DFT results

Within r2SCAN+rVV10, FeAuF6 in No. 148 (under biaxial strain of -0.8% in the (10-10) plane) is found to have a theoretical electronic band gap of 1.26 eV.
Within HISS+SOC, TiIr7 in No. 225 ((001) plane strained biaxially by +2%, remaining dimensions unchanged) is found to have a theoretical electronic band gap of 0.00 eV.
Within SOGGA, MgSnZn3O5 in Imm2 is found to have a theoretical electronic band gap of 0.00 eV.
Mg3Y3Zn2Al in P-62m was studied in HSEsol, where its theoretical electronic band gap equals 0.00 eV.